bare ruthenium(0001), reaction [C6H5FN]* + Ru(tmm)(CO)3 → [C6H5FN]Ru(tmm)(CO)2* + CO (Ru(tmm)(CO)3 = tricarbonyl(trimethylenemethane)ruthenium) at a full inhibitor layer of FC6H4NH2 (bound by FC6H4NH2 → C6H5NF* + ½ H2; 2.5 per nm²), 1.57 nm² cell; r2SCAN+rVV10 (remark: an unconfirmed saddle); reacting Ru-N distance at the transition state: 2.85 Å; reacting Ru-C distance at the transition state: 2.67 Å